First-principles data

Within DFT (PBE), In2Ga3P5 [Cm] is found to have a length of lattice vector a of 13.30 Å, a unit-cell edge length b of 4.012 Å, a unit-cell parameter c of 9.857 Å and an interaxial angle β in the conventional cell of 119.3 deg.

C incorporated on the N sublattice in tantalum niobium nitride TaNbN2 [#174] (5.56% C-doped) was studied in DFT (PBEsol), where its length of lattice vector a equals 5.190 Å, its unit-cell parameter c equals 5.796 Å, its ⟨d⟩ from the doped site to its 5 NNs equals 2.135 Å and its lattice volume change on a per-atom basis equals 0.265 %.

Bi substituting for Ge (site 3 of 9) in SiGe3 [P3m1] (1 in 36) was studied in DFT (PBEsol), where its length of lattice vector a equals 3.980 Å, its unit-cell parameter c equals 19.59 Å, its ⟨d⟩ from the doped site to its 4 NNs equals 2.688 Å and its lattice volume change on a per-atom basis equals 1.853 %.

N substituting for O (site 4 of 5) in TiSiO4 [C2] (1 in 24) was studied in DFT (PBE), where its length of lattice vector a equals 9.374 Å, its unit-cell edge length b equals 5.313 Å, its unit-cell parameter c equals 9.294 Å, its ⟨d⟩ from the doped site to its 2 NNs equals 1.698 Å and its lattice volume change on a per-atom basis equals 2.086 %.

Within DFT (PBE), Bi incorporated on the S sublattice (site 4 of 5) in a sheet of W2MoS5Se (on 1 of 15 sublattice sites) is found to have a length of lattice vector a of 3.223 Å, a unit-cell edge length b of 16.65 Å, a z_max − z_min of the atomic positions of 3.807 Å, a ⟨d⟩ from the doped site to its 3 NNs of 2.897 Å and a per-atom area change ΔA/A0 of 0.448 %.

Ta2AsP [#44] was studied in DFT (PBE), where its length of lattice vector a equals 3.381 Å, its unit-cell edge length b equals 3.420 Å, its unit-cell parameter c equals 11.60 Å, its ρ equals 11.58 g/cm3, its average nearest-neighbor distance ⟨dNN⟩ equals 2.562 Å and its smallest interatomic separation equals 2.533 Å.

Within DFT (PBEsol), the indium gallium aluminum phosphide In2GaAlP4 [#25] is found to have a length of lattice vector a of 4.000 Å, a unit-cell edge length b of 8.000 Å and a unit-cell parameter c of 5.673 Å.

the yttrium scandium indium nitride YScInN3 [#44] was studied in DFT (PBE), where its length of lattice vector a equals 3.341 Å, its unit-cell edge length b equals 4.742 Å and its unit-cell parameter c equals 9.929 Å.

Within DFT (PBEsol), MoZn7 intermetallic [#225] is found to have a length of lattice vector a of 7.653 Å.

B1 CdO was studied in DFT (PBEsol), where its length of lattice vector a equals 4.707 Å, its ρ equals 8.179 g/cm3, its average nearest-neighbor distance ⟨dNN⟩ equals 2.353 Å and its mean Cd–neighbor distance (6 nearest neighbors) equals 2.353 Å. In the lab, CdO (Fm-3m) shows a = 4.695 Å (cubic) and a density of 8.15 g/cm³ (293 K, crystalline).

Within r2SCAN meta-GGA, ScCu2N2Cl [#187] is found to have a length of lattice vector a of 3.195 Å, a unit-cell parameter c of 8.728 Å, a ρ of 5.068 g/cm3, an average nearest-neighbor distance ⟨dNN⟩ of 2.098 Å and a smallest interatomic separation of 2.028 Å.

Within r2SCAN meta-GGA, SnGeSSe [R3m] is found to have a length of lattice vector a of 3.981 Å, a unit-cell parameter c of 21.55 Å, a ρ of 5.092 g/cm3, an average nearest-neighbor distance ⟨dNN⟩ of 2.675 Å and a smallest interatomic separation of 2.654 Å.